Calculated properties

formula	space group	system	theory	remark	result
Ta4Re	R-3m	-	PBEsol	-	min. optical phonon freq. at Γ (imag. as negative) 139.2 cm⁻¹
B7P2As3Sb2	R3m, rhombohedral	+3.6% (11-20) biaxial strain	PET-MAD-S 1.6 (machine-learned potential)	without LO-TO splitting	highest phonon wavenumber at q = 0 (without LO–TO splitting) 718 cm⁻¹
Sn3S5Te	P31m	-	HSE06	-	calculated electronic band gap 1.7 eV
Ga3InSbAs3	Pm, monoclinic	-	MACE-MPA-0 (machine-learned potential)	-	enthalpy of formation -0.3 eV per atom